Simulation summary

DFT (PBEsol) run on AuBiTe3 in Cmc21, No. 36 (remark: doubtful: the gap is so narrow that the bands may be inverted) finished: hole mass (harmonic mean over directions) = 0.262 m_e
vdW-DF-cx run on Bi2InO4F in C2/m, No. 12 finished: hole mass (harmonic mean over directions) = 1.512 m_e
DFT (r2SCAN) run on In2Al5GaB2P10 in Cm, No. 8 finished: hole mass (harmonic mean over directions) = 0.341 m_e
rev-vdW-DF2 run on ScGeSbTe4 in Cm, No. 8 finished: hole mass (harmonic mean over directions) = 0.189 m_e
OFR2 run on Zn3SSeTe in Imm2 finished: hole mass (harmonic mean over directions) = 0.262 m_e
TM run on K2Na2HgAs2 in R-3m, No. 166 finished: hole mass (harmonic mean over directions) = 1.140 m_e
DFT (PBEsol) run on HfZrSn2S8 in I-4m2, No. 119 finished: hole mass (harmonic mean over directions) = 0.677 m_e
DFT (PBEsol) run on Yb6O6SeS2 in P-31m, No. 162 finished: hole mass (harmonic mean over directions) = 0.740 m_e, shear modulus (Hill average) = 76.08 GPa, Young's modulus (Hill average) = 192.6 GPa, highest zone-centre vibration of the computed cell = 531.1 cm⁻¹, median energy of the optical transitions = 7.295 eV, energy of mixing from Yb2O2Se and Yb2O2S in the P-3m1 structure = 5.063 meV/atom
EV93 run on LaGaTeS in Pm finished: hole mass (harmonic mean over directions) = 0.472 m_e
DFT (r2SCAN) run on chalcopyrite cadmium silicon diarsenide in I-42d, No. 122 finished: hole mass (harmonic mean over directions) = 0.161 m_e, shear modulus (Hill average) = 34.83 GPa, Young's modulus (Hill average) = 89.41 GPa, elastic constant C11 = 105.5 GPa, elastic constant C12 = 49.81 GPa, elastic constant C13 = 55.23 GPa
PBEsol+SOC run on MnC2O6 in R-3, No. 148, two-dimensional crystal, thickness 1 layer finished: hole mass (harmonic mean over directions) = 1.370 m_e, largest spin moment on one atom = 2.757 μB, largest orbital moment on one atom, in size = 0.019 μB
SCAN+rVV10 run on AuHgS in C2/m, No. 12 (remark: doubtful) finished: hole mass (harmonic mean over directions) = 0.367 m_e
DFT (PBEsol) run on InAl4N4As in I-4, No. 82 finished: hole mass (harmonic mean over directions) = 1.877 m_e
DFT-LDA run on InAl4As4Sb in R3m, No. 160 finished: hole mass (harmonic mean over directions) = 0.204 m_e
DFT (r2SCAN) run on BiInSe3 in Pnma, No. 62 finished: hole mass (harmonic mean over directions) = 1.364 m_e
HSEsol run on Ca2ZnNSb in P21/m finished: hole mass (harmonic mean over directions) = 0.209 m_e
DFT (r2SCAN) run on ordered Si0.25Ge0.75O2 in P21212, No. 18 finished: hole mass (harmonic mean over directions) = 2.829 m_e, energy of mixing from SiO2 and GeO2 in the P212121 structure = 9.563 meV/atom
rev-vdW-DF2 run on ordered WSe0.25S1.75 in Cm, No. 8 finished: hole mass (harmonic mean over directions) = 0.721 m_e, energy of mixing from WSe2 and WS2 in the P63/mmc structure = 2.168 meV/atom
rev-vdW-DF2 run on NbS2H in R3m, No. 160 finished: hole mass (harmonic mean over directions) = 1.014 m_e
DFT (r2SCAN) run on ordered Zn0.75Hg0.25Se in Cm, No. 8 finished: hole mass (harmonic mean over directions) = 0.259 m_e, shear modulus (Hill average) = 23.65 GPa, Young's modulus (Hill average) = 62.71 GPa, energy of mixing from ZnSe and HgSe in the P63mc structure = 20.36 meV/atom, Poisson's ratio (Hill average) = 0.326, longitudinal speed of sound in a polycrystal = 3.881 km/s
DFT (PBEsol) run on zinc tin trioxide (ZnSnO3) in Pnc2, No. 30 finished: hole mass (harmonic mean over directions) = 1.545 m_e, shear modulus (Hill average) = 62.10 GPa, Young's modulus (Hill average) = 166.3 GPa, Poisson's ratio (Hill average) = 0.339, longitudinal speed of sound in a polycrystal = 6.047 km/s
hybrid DFT (HSE06) run on barium hafnium sulfide (BaHfS3) in R-3c, No. 167 (remark: doubtful) finished: hole mass (harmonic mean over directions) = 0.358 m_e
DFT (r2SCAN) run on GaAl3BAs5 in R3m, No. 160 finished: hole mass (harmonic mean over directions) = 0.180 m_e
r²SCAN+D3(BJ) run on Sn2GeSSe5 in Cm (remark: doubtful: two programs disagree under rev-vdW-DF2) finished: hole mass (harmonic mean over directions) = 0.434 m_e